Computed values

formula & symmetry & system & method & result & measured \\
\hline
AuCu$_2$Sn & P3m1 & - & HSE & mean density of states in a window of roughly ±0.2 eV centred on E$_F$ 0.284 states/eV per atom; average electron speed at the Fermi level 10.46 10⁵ m/s & - \\
MgY$_3$N & Pm$\bar{3}$m & - & GGA-PBEsol & mean density of states in a window of roughly ±0.2 eV centred on E$_F$ 1.059 states/eV per atom; Voigt–Reuss–Hill shear modulus 50.86 GPa; VRH-averaged elastic modulus E 125.1 GPa; elastic constant C$_{11}$ 138.4 GPa; elastic constant C$_{12}$ 46.46 GPa; elastic constant C$_{44}$ 54.41 GPa & - \\
TiVNb$_6$ & P4/mmm & - & r2SCAN+SOC & mean density of states in a window of roughly ±0.2 eV centred on E$_F$ 1.622 states/eV per atom & - \\
BaCa & Cmmm & on the lattice of BaSr & HSE & mean density of states in a window of roughly ±0.2 eV centred on E$_F$ 1.159 states/eV per atom; average electron speed at the Fermi level 2.763 10⁵ m/s & - \\
Y3AuNiCuAl3 & P-6 & - & WC & mean density of states in a window of roughly ±0.2 eV centred on E$_F$ 0.732 states/eV per atom & - \\
TiB & Pnma & - & LAK & mean density of states in a window of roughly ±0.2 eV centred on E$_F$ 0.436 states/eV per atom & - \\
Mo$_6$B$_3$C & Amm2 & -1.5% biaxial strain in the (001) plane, other dimensions held & OFR2 & mean density of states in a window of roughly ±0.2 eV centred on E$_F$ 0.491 states/eV per atom; ΔE vs. the undeformed cell 12.24 meV per atom; average of the two in-plane principal stresses (tension taken as positive) -11.73 GPa & - \\
Mo$_2$PtCu & Pmm2 & - & r²SCAN & mean density of states in a window of roughly ±0.2 eV centred on E$_F$ 0.547 states/eV per atom; average electron speed at the Fermi level 4.091 10⁵ m/s; Drude plasma energy ħω_p averaged over directions 4.798 eV; bulk resistivity × MFP, directional mean 11.40 10⁻¹⁶ Ω m² & - \\
FeRhCoSi & F$\bar{4}$3m & - & r2SCAN+rVV10 & mean density of states in a window of roughly ±0.2 eV centred on E$_F$ 0.637 states/eV per atom; average electron speed at the Fermi level 3.602 10⁵ m/s; DOS spin polarization near E$_F$ -51.54 %; largest on-site spin moment 3.254 μB & - \\
MnNiIrPt & Pmmm & on the lattice of VNiIrPt & PBEsol+SOC & mean density of states in a window of roughly ±0.2 eV centred on E$_F$ 1.106 states/eV per atom; largest on-site spin moment 3.077 μB; maximum absolute local orbital moment 0.125 μB & - \\
CdSn2Se2Te & P3m1 & -3% biaxial strain in the (0001) plane & GGA-PBEsol & mean density of states in a window of roughly ±0.2 eV centred on E$_F$ 0.098 states/eV per atom; ΔE vs. the undeformed cell 10.63 meV per atom; average of the two in-plane principal stresses (tension taken as positive) -2.154 GPa & - \\
Y$_2$BiO$_2$ & I4/mmm & +1.5% uniaxial strain along [100] & r²SCAN & mean density of states in a window of roughly ±0.2 eV centred on E$_F$ 0.119 states/eV per atom & - \\
SrRh$_2$B$_2$N & I4/mmm & at 5 GPa & GGA-PBEsol & mean density of states in a window of roughly ±0.2 eV centred on E$_F$ 0.254 states/eV per atom & - \\
LaAgMgAl4 & P4/mmm & on the lattice of LaAgMgIn4 & LDA (VWN) & mean density of states in a window of roughly ±0.2 eV centred on E$_F$ 0.512 states/eV per atom & - \\
PtIn$_4$ & Pm$\bar{3}$m & on the lattice of CoIn4 & r²SCAN & mean density of states in a window of roughly ±0.2 eV centred on E$_F$ 0.425 states/eV per atom & - \\
HfNbPtS$_6$ & P3m1 & - & HSE & mean density of states in a window of roughly ±0.2 eV centred on E$_F$ 0.215 states/eV per atom & - \\
ordered Ca$_2$Sb$_{0.5}$As$_{0.5}$ & P4/mmm & - & OFR2 & mean density of states in a window of roughly ±0.2 eV centred on E$_F$ 0.452 states/eV per atom & - \\
AgAuIn$_2$ & P4/mmm & at 10 GPa & LDA & mean density of states in a window of roughly ±0.2 eV centred on E$_F$ 0.263 states/eV per atom & - \\
Ba$_2$Sr$_3$Pd & Immm & -1.6% biaxial strain in the (001) plane & AM05 & mean density of states in a window of roughly ±0.2 eV centred on E$_F$ 0.957 states/eV per atom & - \\
WMoSn & I4/mmm & +0.5% biaxial strain in the (001) plane & r²SCAN & mean density of states in a window of roughly ±0.2 eV centred on E$_F$ 0.302 states/eV per atom; ΔE vs. the undeformed cell 0.975 meV per atom; average of the two in-plane principal stresses (tension taken as positive) 1.705 GPa & - \\
SrAlSi & I4$_1$md & - & GGA-PBEsol & mean density of states in a window of roughly ±0.2 eV centred on E$_F$ 0.420 states/eV per atom; Drude plasma energy ħω_p averaged over directions 3.764 eV; basal-plane Drude plasma energy ħω_p 3.912 eV; c-axis unscreened plasma energy 3.450 eV; bulk resistivity × MFP, directional mean 19.03 10⁻¹⁶ Ω m²; basal-plane ρλ 18.30 10⁻¹⁶ Ω m² & - \\
3R-NbS$_2$ & R3m & +1.5% shear strain between [11-20] and [0001] & r2SCAN+D3(BJ)-ATM & mean density of states in a window of roughly ±0.2 eV centred on E$_F$ 0.925 states/eV per atom; average electron speed at the Fermi level 2.166 10⁵ m/s; ΔE vs. the undeformed cell 0.127 meV per atom; shear stress τ 0.140 GPa & - \\
NiAuBi$_3$ & P2$_1$/m & - & HSE & mean density of states in a window of roughly ±0.2 eV centred on E$_F$ 0.364 states/eV per atom & - \\
ordered Ca$_{0.25}$Ba$_{0.75}$ & Fm$\bar{3}$m & - & SCAN & mean density of states in a window of roughly ±0.2 eV centred on E$_F$ 1.582 states/eV per atom; average electron speed at the Fermi level 2.049 10⁵ m/s & - \\
TiGaSi & Cmcm & +2.4% biaxial strain in the (001) plane & HISS & mean density of states in a window of roughly ±0.2 eV centred on E$_F$ 0.314 states/eV per atom; ΔE vs. the undeformed cell 13.79 meV per atom; average of the two in-plane principal stresses (tension taken as positive) 6.138 GPa & - \\
LiRh$_2$Mg & Fm$\bar{3}$m & - & HSE & mean density of states in a window of roughly ±0.2 eV centred on E$_F$ 0.406 states/eV per atom; average electron speed at the Fermi level 7.521 10⁵ m/s; Voigt–Reuss–Hill shear modulus 49.39 GPa; VRH-averaged elastic modulus E 129.6 GPa; elastic constant C$_{11}$ 164.1 GPa; elastic constant C$_{12}$ 89.80 GPa & - \\
LaNi$_2$Ga & R$\bar{3}$m & - & HSE & mean density of states in a window of roughly ±0.2 eV centred on E$_F$ 0.523 states/eV per atom; average electron speed at the Fermi level 5.108 10⁵ m/s; Voigt–Reuss–Hill shear modulus 33.59 GPa; VRH-averaged elastic modulus E 89.71 GPa; elastic constant C$_{11}$ 169.0 GPa; elastic constant C$_{12}$ 69.86 GPa & - \\
MnCo2Ge & Fm-3m & -4.5% biaxial strain in the (001) plane & GGA-PBEsol & mean density of states in a window of roughly ±0.2 eV centred on E$_F$ 0.659 states/eV per atom; average electron speed at the Fermi level 2.907 10⁵ m/s; DOS spin polarization near E$_F$ 10.92 %; largest on-site spin moment 2.897 μB; ΔE vs. the undeformed cell 38.88 meV per atom; average of the two in-plane principal stresses (tension taken as positive) -8.497 GPa & unstrained MnCo2Ge (Fm-3m): ordered moment = 3.61 μB (for Mn, spin moment, neutron scattering) \\
CaLaAgGa & F$\bar{4}$3m & - & GGA-PBEsol & mean density of states in a window of roughly ±0.2 eV centred on E$_F$ 0.674 states/eV per atom; average electron speed at the Fermi level 4.416 10⁵ m/s; Voigt–Reuss–Hill shear modulus 24.02 GPa; VRH-averaged elastic modulus E 62.55 GPa; elastic constant C$_{11}$ 72.49 GPa; elastic constant C$_{12}$ 42.81 GPa & - \\
Nb$_2$TaMo$_2$ & I4/mmm & - & OFR2 & mean density of states in a window of roughly ±0.2 eV centred on E$_F$ 0.806 states/eV per atom & - \\
MgSc3Cu2 & P4/mmm & - & SCAN & mean density of states in a window of roughly ±0.2 eV centred on E$_F$ 0.609 states/eV per atom & - \\
YAu$_2$Ge$_2$ & I4/mmm & at 9 GPa & HSEsol & mean density of states in a window of roughly ±0.2 eV centred on E$_F$ 0.162 states/eV per atom & - \\